- amorphous InGaZnO4 of low density (5.24 g/cm³), O atom (bonded to 2 In and 1 Zn; 3.95 Å from the defect) at interstitial H (charge -1; as a hydroxyl; nearest metals In at 2.4 Å, In at 2.5 Å, Zn at 2.6 Å, Zn at 2.8 Å and Ga at 3.1 Å): r²SCAN (remark: not checked against measurements; a learned potential made the glass; metals trap two of the electrons, and in HSE06 such forms are almost never as stable as charge +1; includes a lasting rearrangement of the glass; without the cell's charged background, about 0.2 eV higher per unit of positive charge; with the core hole its sign may differ) initial-state contribution to the O 1s binding energy shift from the average over O atoms in the defect-free film -0.14 eV, ΔE_B(O 1s, initial state) with respect to the same site in the defect-free cell -0.35 eV
- amorphous In-Ga-Zn oxide (In:Ga:Zn = 2:2:1), O atom (bonded to 2 In and 2 Ga; to 1 In and 2 Ga without the defect; 3.65 Å from the defect) at interstitial H (charge -1; as H on metal; nearest metals Zn at 1.7 Å, Ga at 1.7 Å, Ga at 3.1 Å, Ga at 3.4 Å and Zn at 3.5 Å): r²SCAN (remark: not checked against measurements; a learned potential made the glass; usually not the lowest form at this charge; without the cell's charged background, about 0.2 eV higher per unit of positive charge; with the core hole its sign may differ) initial-state contribution to the O 1s binding energy shift from the average over O atoms in the defect-free film 0.36 eV, ΔE_B(O 1s, initial state) with respect to the same site in the defect-free cell 0.03 eV
- non-crystalline In-Ga oxide of metal composition In:Ga = 3:1, O atom (bonded to 4 In; to 3 In without the defect; 2.70 Å from the defect) at interstitial H (charge -1; as H on metal; nearest metals In at 1.8 Å, In at 2.2 Å, In at 2.5 Å, In at 3.0 Å and In at 3.1 Å): r²SCAN (remark: not checked against measurements; a learned potential made the glass; usually not the lowest form at this charge; without the cell's charged background, about 0.2 eV higher per unit of positive charge; with the core hole its sign may differ) initial-state contribution to the O 1s binding energy shift from the average over O atoms in the defect-free film -0.09 eV, ΔE_B(O 1s, initial state) with respect to the same site in the defect-free cell -0.05 eV